r2SCAN+rVV10 predicts that the reaction Si-O + HF → Si-F + H-O of one molecule with one Si-O bond in CaMgSi2O6 in the amorphous state (typical 1.67 Å Si–O bond, attacked Si bonded to 4 O, leaving O to 2 Si and 1 Ca at angles 88°, 111° to the bond, without the molecule) (remark: a learned potential made the glass) has a QTAIM charge of the attacked Si center of 3.21 e and a net Bader charge on the departing O of -1.66 e.